hybrid DFT (HSE06) gives Co2NiGa3(10-10) in P-3m1, no. 164 (10.5 Å thick layer) a theoretical electronic band gap of 0.00 eV. DFT (PBEsol) predicts that a (110)-oriented slab of Sc5NiAg4 (~9 Å thick, indexed on the ordered crystal's axes, outermost Ag replaced by Cu) has a ⟨d_NN⟩ of 2.658 Å, a height difference Δz between the highest and lowest atoms of 7.103 Å and a nearest-neighbour distance from a substitution site to the rest of the slab of 2.620 Å. DFT (PBEsol) gives CaAuBiSe3(0 1 0) in P21/m, no. 11 (4.0 Å thick layer) a ⟨d_NN⟩ of 2.589 Å, a slab thickness d between the centres of the outermost atoms of 3.791 Å and a shortest nearest-neighbor distance of 2.451 Å. DFT (PBEsol) gives Ir3Rh3Ti2 in Pmmm, no. 47 a theoretical electronic band gap of 0.00 eV. DFT (LDA) gives Rb4AuBr2Cl in P2/m, no. 10 (remark: doubtful) a directional harmonic mean hole mass ⟨1/m_h*⟩⁻¹ of 1.532 m₀. PBEsol+D3(BJ) gives Bi replacing Sb (BiSb) in Ga4SnSb2Se in I-42m, no. 121 (1-in-10 replacement) a theoretical E_gap (HOMO-LUMO) of 0.090 eV. SevenNet-l3i5 (machine-learned potential) gives Ti replacing Hf (TiHf) (3-fold site) in ordered Hf2Se0.5S0.5 in P-6m2, no. 187 (1-in-16 replacement) a ΔE_sub of 0.20 eV. mBEEF predicts that the neutral In vacancy (VIn) (site 3 of 3) in ordered In0.875Al0.125P in Fmm2, no. 42 (32-atom supercell, referenced to the pure elements) (remark: doubtful: it includes the strain energy of another functional's geometry) has a formation energy of 4.89 eV. rev-vdW-DF2 gives Au replacing Ir (AuIr) in Mg4IrZn in I4/m, no. 87 (1-in-10 replacement) an electronic density of states near the Fermi level (within about 0.4 eV) of 0.420 states/eV per atom. DFT (r2SCAN) gives Fr2ThI6(10-10) in P-3m1, no. 164 (14.5 Å thick layer) a γ_surf of 0.08 J/m^2. DFT (PBEsol) predicts that Sn replacing In (SnIn) (site 2 of 4) in In4N3P in P3m1, no. 156 (1-in-16 replacement) has an electronic density of states near the Fermi level (within about 0.4 eV) of 0.112 states/eV per atom. HLE16 predicts that namansilite (NaMnSi2O6) has a largest local spin magnetic moment μ_spin of 4.080 Bohr magnetons. r2SCAN+rVV10 predicts that ordered Hg0.5Zn0.5Se(0 1 0) in Cm, no. 8 (4.1 Å thick layer) has a conduction band minimum below the vacuum level of 3.87 eV. Experiment gives PtS (P42/mmc) a band gap of 0.64 eV (tetragonal, B17, polycrystal, thermal gap, p-type). hybrid DFT (HSE06) predicts that tetragonal platinum(II) sulfide has a theoretical electronic band gap of 1.63 eV. DFT (r2SCAN) predicts that NbCoGe(0 0 1) in Pnma, no. 62 (14.2 Å thick layer) has a vacuum work function of 4.02 eV. DFT (r2SCAN) predicts that Ti substituting for Zr in ZrNbSi2As2 in P4mm (1 in 4) has a ΔE_sub of 0.57 eV. DFT (PBEsol) gives AlGa3N2PSb in Imm2, no. 44 a V/N of 16.8 Å³ per atom. hybrid DFT (HSE06) predicts that KRb3AuBr2Cl in Pm has a theoretical electronic band gap of 4.00 eV. DFT (PBEsol) predicts that Mg3HfAu4 in P4/mmm, no. 123 (remark: without LO-TO splitting) has a maximum zone-center phonon frequency (no LO-TO splitting) of 268 1/cm. mBEEF predicts that a 2D sheet of BiSF in P3m1, no. 156 (3 monolayers) (remark: doubtful) has a conduction band minimum below the vacuum level of 7.14 eV. hybrid DFT (HSE06) predicts that neutral antisite Si on the Zn sublattice (SiZn) in CaAgZnSi2 in I-4m2, no. 119 (25-atom supercell) has an electronic density of states near the Fermi level (within about 0.4 eV) of 0.170 states/eV per atom. hybrid DFT (HSE06) gives the (11-20) surface of BaZnGa in P63/mmc (10.9 Å film) (remark: doubtful: it includes the strain energy of another functional's geometry) a γ_surf of 0.68 J/m^2. DFT (PBEsol) predicts that Sn substituting for Al (site 2 of 2) in Sr3LaTaAl3O12 in Amm2 (1 in 6) has a ΔE_sub of 2.39 eV. EAM (force field) predicts that ZrPtPd2(0 0 1) in Cmcm, no. 63 (9.2 Å thick layer) has a γ_surf of 1.69 J/m^2.